Computed values

According to r2SCAN meta-GGA, antipolar orthorhombic (Pbca) Hf0.5Zr0.5O2 with Al on 6.25% of the cation sites and compensating vacancies on 1.56% of the O sites (clamped to the polar phase's (111) plane at -3% biaxial strain, in its own lowest orientation, one quasi-random Hf15Zr15Al2O63 cell) (remark: not checked against measurements) has a short lattice constant of the pseudocubic cell of 4.954 Å, a b_pc (a_pc ≤ b_pc ≤ c_pc) of 5.031 Å and a longest pseudocubic lattice constant of 5.193 Å.